Computed values

substitutional nitrogen impurity (N_O) in amorphous In-Ga-Zn-O of composition In:Ga:Zn = 2:2:1, O site, originally CN = 3 with r(O–Ga) = 1.83, 1.99 Å and r(O–In) = 2.14 Å, E<sub>C</sub> − E<sub>F</sub> = 0, w.r.t. ½N<sub>2</sub> and ½O<sub>2</sub> | HSE06 (relaxed in HSE06) (remark: a learned potential made the glass; not checked against measurements, and a related check on crystals missed; one site in one model) | E<sub>form</sub>, charge state +1 5.82 eV | E<sub>form</sub>, charge state 0 4.52 eV | E<sub>form</sub>, charge state -1 3.89 eV
Ti(CH<sub>3</sub>NCH<sub>2</sub>)(N(CH<sub>3</sub>)<sub>2</sub>)Cl<sub>2</sub> adsorbed on the Al-terminated (110) surface of Al<sub>3</sub>Ti | RPBE//rev-vdW-DF2 (remark: the same calculation in rev-vdW-DF2 missed its lab check) | ΔE<sub>form</sub>, energy zero set by solid Ti and CH<sub>4</sub>, NH<sub>3</sub>, HCl and H<sub>2</sub> gases 1.47 eV
CCHCHCHC/NiAl(110) with mixed Al/Ni termination | RPBE//rev-vdW-DF2 (remark: the same calculation in rev-vdW-DF2 missed its lab check) | formation energy referenced to gas-phase CH<sub>4</sub> and H<sub>2</sub> 7.79 eV
SiClOCH(CH<sub>2</sub>N(CH<sub>3</sub>)<sub>2</sub>)(CH<sub>3</sub>) adsorbed on the Si-terminated (111) surface of NiSi<sub>2</sub> | optB88-vdW//rev-vdW-DF2 (remark: the same calculation in rev-vdW-DF2 missed its lab check) | formation energy (against CH4(g), NH3(g), H2O(g), SiH4(g), HCl(g) and H2(g)) 1.84 eV
N-doped amorphous In-Zn-O (one N_O, In:Zn = 1:2), O site, originally CN = 3 with r(O–Zn) = 1.86, 1.90, 1.90 Å, E<sub>C</sub> − E<sub>F</sub> = 0, w.r.t. ½N<sub>2</sub> and ½O<sub>2</sub> | DFT-HSE06 (remark: a learned potential made the glass; not checked against measurements, and a related check on crystals missed; a single hole may be bound too weakly; one site in one model) | E<sub>form</sub>, charge state 0 4.51 eV
Ti(CH<sub>3</sub>NCH<sub>2</sub>)(N(CH<sub>3</sub>)<sub>2</sub>)/TiN(100) (N/Ti termination) | r²SCAN+rVV10//rev-vdW-DF2 (remark: the same calculation in rev-vdW-DF2 missed its lab check) | ΔE<sub>form</sub> (ref. Ti(s), CH<sub>4</sub>(g), NH<sub>3</sub>(g), H<sub>2</sub>(g)) 2.25 eV
adsorbed CH<sub>3</sub>C(C)C(CH)(CH<sub>3</sub>)O on Ru(0001) | optB88-vdW//rev-vdW-DF2 (remark: the same calculation in rev-vdW-DF2 missed its lab check) | formation energy E<sub>f</sub> with respect to gaseous CH<sub>4</sub>, H<sub>2</sub>O and H<sub>2</sub> 4.97 eV
Cl on O's site in amorphous In-Ga-Zn oxide (In:Ga:Zn = 1:3:2), at an O site originally bonded to Ga at 1.84 Å, Ga at 1.85 Å, Zn at 1.99 Å, Fermi level at the conduction band minimum, against ½Cl2 and ½O2 | DFT-HSE06 (remark: a learned potential made the glass; not checked against measurements; one site in one model) | E<sub>form</sub>, charge state +1 2.48 eV
O_i in a-In-Ga-Zn-O (In:Ga:Zn = 2:1:3), at a site where it rests at charge 0 as a peroxide ion, with O bonded to Zn at 2.14 Å, In at 2.27 Å, In at 2.34 Å, and O bonded to Zn at 2.06 Å, Zn at 2.07 Å, Ga at 2.23 Å, Fermi level at the conduction band minimum, against ½O2 | DFT-r2SCAN (remark: a learned potential made the glass; not checked against measurements, and a related check on crystals missed; one site in one model) | E<sub>form</sub>, charge state 0 -0.11 eV
MoO(HCl)N adsorbed on Mo/N-terminated β-Mo2N(001) | r²SCAN+rVV10//rev-vdW-DF2 (remark: the same calculation in rev-vdW-DF2 missed its lab check; some starts fell apart, so it may be short-lived) | ΔE<sub>form</sub>, energy zero set by solid Mo and HCl, NH<sub>3</sub>, H<sub>2</sub>O and H<sub>2</sub> gases -0.87 eV
adsorbed TiCl on the Si termination of C49-TiSi<sub>2</sub>(021) (indexed with a < c < b) | optB88-vdW//rev-vdW-DF2 (remark: the same calculation in rev-vdW-DF2 missed its lab check) | formation energy with Ti(s), HCl(g) and H<sub>2</sub>(g) as reference states -2.69 eV
CHCHCHCHCHCHCCH adsorbed on the Al-terminated θ-CuAl<sub>2</sub>(001) surface | optB88-vdW//rev-vdW-DF2 (remark: the same calculation in rev-vdW-DF2 missed its lab check) | formation energy referenced to gas-phase CH<sub>4</sub> and H<sub>2</sub> 7.96 eV
SiF adspecies on the Si termination of NbSi<sub>2</sub>(10-12) | r²SCAN+rVV10//rev-vdW-DF2 (remark: the same calculation in rev-vdW-DF2 missed its lab check) | formation energy E<sub>f</sub> with respect to gaseous HF, SiH<sub>4</sub> and H<sub>2</sub> -1.92 eV
CCHCHCHC on the Ni/Si-terminated NiSi(010) surface (b < a < c setting) | optB88-vdW//rev-vdW-DF2 (remark: the same calculation in rev-vdW-DF2 missed its lab check; the surface itself rearranges) | formation energy referenced to gas-phase CH<sub>4</sub> and H<sub>2</sub> 5.85 eV
adsorbed CN on Ir(111) with preadsorbed CH at 7.8 per nm², supercell area of 1.03 nm² | rev-vdW-DF2 (remark: this method missed its lab check on clean surfaces) | formation energy E<sub>f</sub> with respect to gaseous CH<sub>4</sub>, NH<sub>3</sub> and H<sub>2</sub> 2.30 eV | change in E<sub>ads</sub> with respect to the pristine surface (positive = less strongly bound) -0.10 eV
Si vacancy close to the SiO<sub>2</sub>/4H-SiC interface, SiO<sub>2</sub> covering both polar faces of the 4H-SiC, 0.7 Å into the 4H-SiC from interface 1, the Si face, (0001), of 4H-SiC against SiO2, at a site bonded to 3 C + 1 O, Fermi level at the VBM of 4H-SiC, against Si | HISS (remark: one site in one model; the defect moves or rebonds away from this site; includes a wider rearrangement of the stack; not checked against measurements) | E<sub>form</sub>(q = +2) 3.57 eV | E<sub>form</sub>(q = +1) 4.95 eV | E<sub>form</sub>(q = 0) 7.64 eV